Calculations on Al5PSb4 (space group I-4) with PBEsol yield a hole effective mass (harmonic mean over directions) of 0.231 m₀, a G_Hill of 31.37 GPa, a modulus of elasticity (Hill average) of 79.97 GPa, a C11 of 94.73 GPa and a C12 of 38.04 GPa.
Calculations on Ga4PAs2Sb (space group P-4m2, No. 115) with LDA yield a CBM effective mass of 0.03 m₀.
With HSEsol, we obtain for MgNb2Ni3 (space group P4/mmm) (-1.6% biaxial strain in the (001) plane) a cell volume per atom of 13.2 Å^3/atom.
With PET-OMAD-S (machine-learned potential), we obtain for Ge2Si3C3 (space group P3m1, No. 156) (applied [11-20]–[1-100] shear of +3%) a strain energy of 2.747 meV per atom and a shearing stress of 2.413 GPa.